Simulation summary

According to r2SCAN+rVV10, C₆H₁₈FeHgN₄S₅Sb₂ [P-1] has a field gradient Vzz (Hg) of 30.5 ×10²¹ V/m², a field gradient's asymmetry (Hg) of 0.48, a quadrupole coupling size (Hg) of 285 MHz and a highest NQR line (Hg) of 148 MHz.

According to r2SCAN with spin–orbit coupling, LiGaV4O8 [I-4] has an orbital moments (spins along [−0.63 1 0], V) of -0.023 μB.

At the DFT (r2SCAN) level, NdIrIn₂ [Cmcm] shows a field gradient Vzz (Ir) of 13.9 ×10²¹ V/m², a field gradient's asymmetry (Ir) of 0.61, a quadrupole coupling size (Ir) of 274 MHz and a highest NQR line (Ir) of 145 MHz.

At the DFT (r2SCAN) level, NiIr [C2/m] shows a field gradient Vzz (Ir) of 6.21 ×10²¹ V/m² and a field gradient's asymmetry (Ir) of 0.78.

At the DFT (r2SCAN) level, CaPtGe2Si [I4mm] shows a field gradient Vzz (Pt) of -12.1 ×10²¹ V/m² and a field gradient's asymmetry (Pt) of 0.00.

According to r2SCAN with spin–orbit coupling, Fe₂Rh₃Si [Cmmm] has a magnetic anisotropy constant of 0.13 MJ/m³, a magnetic anisotropy energy of 0.032 meV per magnetic atom, a magnetic anisotropy field of 0.27 T, a magnetic hardness parameter of 0.34 and a bound on the energy product of 204 kJ/m³.

According to DFT (r2SCAN), Al₂₈Cu₉Si₂₁Zr₄₂ glass (remark: a learned potential made the glass; the density missed its lab check) has a mean coordination by solid-angle shells of 11.810 and a mean bond length by solid-angle shells of 2.936 Å.

At the DFT (r2SCAN) level, CaC2-type YC₂ (at 600 K) shows a median lifetime (heat carriers along the worst direction) of 7.8 ps.

At the r2SCAN with spin–orbit coupling level, HfTaCr [Imma] shows a magnetic anisotropy constant of 12.8 MJ/m³ and a magnetic anisotropy energy of 4.3 meV per magnetic atom.

According to DFT (r2SCAN), FeB-type LaSi [Pnma] has a net magnetic moment of 0.0 μB/atom.

At the DFT (r2SCAN) level, Sc₂Mg₃Ag₂Au [P-4m2] shows a field gradient Vzz (Au) of 3.06 ×10²¹ V/m² and a field gradient's asymmetry (Au) of 0.00.

At the r2SCAN with HSE06 band edges level, interstitial Nb in ferroelectric LiNbO3 [R3c] shows a transition level above valence band (+3/+1) of 4.33 eV, a transition level below conduction band (+3/+1) of 0.71 eV, a transition level above valence band (+1/-1) of 4.35 eV and a transition level below conduction band (+1/-1) of 0.69 eV.